First-principles data

Compound & Space group & Theory & Result \\
\hline
monoclinic Ni2Mn3O8 & C2/m & r2SCAN+U & effective hole mass parallel to b 1.4 m_0; hole eff. mass (7° from [101]) 1.6 m_0; hole eff. mass (28° from [10−1]) 5.2 m_0 \\
orthorhombic PmTbS3 & Pnma & r2SCAN & effective hole mass parallel to a 0.74 m_0; hole effective mass along c 1.0 m_0; effective hole mass parallel to b 1.0 m_0 \\